Simulation summary

At the r2SCAN+U shifted to the HSE06 gap level, UInLiCl₆ [No. 163] shows a refractive index extrapolated to infinite wavelength of 1.80, a high-frequency dielectric constant of 3.24, a refractive index at 589 nm of 1.85, an optical anisotropy Δn in the long-wavelength limit of 0.008, a refractive-index anisotropy at 589 nm of 0.011 and a reciprocal dispersive power of 17.

At the r²SCAN level, HfNbIr2 [P4/mmm] shows an absorptive part ε2 of the interband dielectric function averaged from 800 to 2500 nm of 22.

At the r²SCAN level, RbAlBP₂O₉H [No. 14] shows an abs(CQ) for Al of 2.50 MHz, a highest ν_NQR(Al) of 0.677 MHz, a zz component of the H electric-field-gradient tensor in its principal axis system of 4.33 ×10²¹ V/m², an EFG asymmetry (H) of 0.07, an abs(CQ) for H of 0.299 MHz and a highest ν_NQR(H) of 0.230 MHz.

At the r²SCAN level, Sc2Zn7 [Cmcm] shows a color coordinate L* of 83, a CIELAB a* (+ red, − green) of -1, a CIELAB b* (+ yellow, − blue) of 1 and a chroma C* of 2.

At the r²SCAN level, Rh₅Ca₂B₄ [No. 69] shows a mean atoms-in-molecules (AIM) charge on Ca of 1.42 e, a mean atoms-in-molecules (AIM) charge on Rh of -0.49 e and a mean atoms-in-molecules (AIM) charge on B of -0.10 e.

According to r²SCAN, Ir₉LaSr₂ [No. 166] has a number of 5d electrons per lanthanum atom in filled states of 2.2, a normalized first moment of the occupied La 5d projected density of states about EF of -3.03 eV, a number of 4f electrons per lanthanum atom in filled states of 0.2, a normalized first moment of the occupied La 4f projected density of states about EF of -1.90 eV, a number of 5d electrons per iridium atom in filled states of 8.0 and a normalized first moment of the occupied Ir 5d projected density of states about EF of -2.79 eV.

At the r²SCAN level, Pt₃NiLa₂Sb₄ [No. 115] shows an absorption cross section per unit volume of a small sphere in water from 400 to 700 nm of 17 μm²/μm³ and an absorption cross section per unit volume of a small sphere in water from 700 to 1350 nm of 6.8 μm²/μm³.

According to r2SCAN+rVV10, CsRb4I5 [R-3m] has a hole eff. mass (ab plane) of 2.8 m0 and a hole effective mass along [001] of 4.7 m0.

According to r²SCAN, IrLa₂O₅ [No. 87] has a magnitude of the Ir spin magnetic moment with spin-orbit coupling of 0.86 μ_B.

According to r²SCAN, Ca3Pd2Au4 [C2/m] has an ε″ (interband, 0.5 eV) of 77, an ε″ (interband, 0.75 eV) of 39, an ε″ (interband, 1 eV) of 23, an ε″ (interband, 1.25 eV) of 15, an ε″ (interband, 1.5 eV) of 12 and an ε″ (interband, 2 eV) of 10.

According to r²SCAN, PdNb₄Ta₃ [No. 47] has a bare plasma frequency ωpl of 5.16 eV, an rms electron group velocity at EF of 4.50 ×10⁵ m/s, an electrical resistivity times electron MFP of 9.01 ×10⁻¹⁶ Ω m², a minimum plasma frequency of 4.52 eV, a largest principal plasma frequency of 5.90 eV and a resistivity scaling figure of merit ρλ for the best axis of 6.94 ×10⁻¹⁶ Ω m².

At the r²SCAN level, BaCl₂O₆ [No. 43] shows an E_form of -0.87 eV/atom. As measured, BaCl2O6 (phase not stated) has a formation enthalpy of -762.7 kJ/mol (298 K).

At the r²SCAN level, Pt₅SrGe₃ [No. 63] shows an ε″ (interband, 0.5 eV) of 48, an ε″ (interband, 0.75 eV) of 37, an ε″ (interband, 1 eV) of 29, an ε″ (interband, 1.25 eV) of 24, an ε″ (interband, 1.5 eV) of 24 and an ε″ (interband, 2 eV) of 18.

According to r²SCAN, Zn₃CuLa [No. 63] has a bare plasma frequency ωpl of 4.02 eV, an rms electron group velocity at EF of 4.17 ×10⁵ m/s, an electrical resistivity times electron MFP of 14.2 ×10⁻¹⁶ Ω m², a minimum plasma frequency of 3.50 eV, a largest principal plasma frequency of 4.57 eV and a resistivity scaling figure of merit ρλ for the best axis of 10.9 ×10⁻¹⁶ Ω m².

According to r²SCAN, AgY [No. 221] has an ε″ (interband, 0.5 eV) of 54, an ε″ (interband, 0.75 eV) of 53, an ε″ (interband, 1 eV) of 22, an ε″ (interband, 1.25 eV) of 9.1, an ε″ (interband, 1.5 eV) of 6.3 and an ε″ (interband, 2 eV) of 5.9.

At the r²SCAN level, Zn₁₅Cu₂La₂ [No. 166] shows an unscreened Drude plasma frequency ħω_p of 3.69 eV, a minimum Drude plasma frequency over polarization directions of 3.55 eV, a lowest plasmon energy of 12.47 eV, a localised surface plasmon Q factor (−ε1/ε2) for 633 nm light of 0.22, a solar energy absorption of an opaque layer of 33 % and a luminous transmittance T_lum for a 10 nm thin film of 16 %.